Simulation summary

Ti3NbC2N2 in R3m, rhombohedral; PET-OMat-S (machine-learned potential); volume per atom: 10.3 Å³ per atom
BaPd2Si in Pmmn, orthorhombic; r2SCAN; near-Fermi-level density of states (DOS, window half-width ≈ 0.2 eV): 0.401 states/eV per atom
FeSn2TaO8 in Immm, orthorhombic; PBEsol (remark: not the ground state); electron effective mass: 3.80 mₑ
Pd5Ag4 in I4/mmm, tetragonal; PET-OMat-S (machine-learned potential); single-crystal elastic constant C44: 64.27 GPa; Poisson's ratio ν_H in the Hill approximation: 0.352; speed of sound (longitudinal, polycrystalline): 4.112 km/s; transverse acoustic velocity v_T in polycrystalline form: 1.963 km/s; Debye temperature derived from elastic moduli: 259.2 K
C9H6FNO3S in P-1, triclinic; rVV10; electron effective mass: 3.12 mₑ
Ni2Rh2Al5Si3 in Fmm2, orthorhombic; r2SCAN; ΔE_f: -0.60 eV atom⁻¹
C30H12O4 in P-1, at 2 GPa; non-SCC DFTB+LJ (tight binding) (remark: doubtful); directionally averaged hole effective mass (harmonic mean): 4.405 mₑ
Al5N3As2 in R3m, rhombohedral, on the lattice of Ga5N3As2; PBEsol; near-Fermi-level density of states (DOS, window half-width ≈ 0.2 eV): 0.153 states/eV per atom
MgCu4In in F-43m, cubic; vdW-DF-cx; computed electronic band gap: 0.00 eV
ScZr3Co8 in R3m, rhombohedral; MACE-MPA-0 (machine-learned potential); shear modulus (VRH average): 45.68 GPa; modulus of elasticity (Hill average): 125.1 GPa; single-crystal elastic constant C11: 225.1 GPa; single-crystal elastic constant C12: 129.9 GPa; single-crystal elastic constant C13: 123.3 GPa; single-crystal elastic constant C33: 231.5 GPa
Nb15V in Cmmm, orthorhombic; PBEsol; near-Fermi-level density of states (DOS, window half-width ≈ 0.4 eV): 1.403 states/eV per atom
FeRh2In3 in P4/mmm, tetragonal; PBEsol (remark: not the ground state); volume per atom: 16.0 Å³ per atom
Nb2CSe2 in R-3m, rhombohedral, started as R-3m; r2SCAN (remark: doubtful: it includes the strain energy of another functional's geometry); energy relative to the P-3m1 phase: 1.77 meV/atom
MgCdZnSe3 in P6_3mc, hexagonal; SCAN+rVV10; directionally averaged hole effective mass (harmonic mean): 0.493 mₑ
Hf2Ta7C6 in P1, triclinic; HSE06; near-Fermi-level density of states (DOS, window half-width ≈ 0.4 eV): 0.233 states/eV per atom
lithium orthoantimonate in I4/mmm, tetragonal; HSE06; computed minimum direct energy gap: 3.935 eV